Task: estimate the DFT-PBE result for BaCaCu2Se4 (P4/mmm).
Answer: electronic DOS in a window of about ±0.2 eV centered on the Fermi energy 0.310 states/eV per atom

Q: What does HSE06@PBE give for rhombohedral AlGaIn2O6 (R3) (-2% isotropic strain within the (0001) plane)?
A: The calculated energy band gap is 3.68 eV.

Task: estimate the DFT-PBE result for c-zirconium dioxide.
Answer: hole effective mass (harmonic mean over directions) 0.711 m_e

Task: estimate the DFT (LDA) result for FeCoNi (P3m1) (+1% biaxial strain in the (0001) plane).
Answer: electronic DOS in a window of about ±0.2 eV centered on the Fermi energy 1.303 states/eV per atom, average Fermi velocity 2.314 10⁵ m/s, electron spin polarization in an energy window around E_F -69.54 % and maximum local spin moment 2.489 μB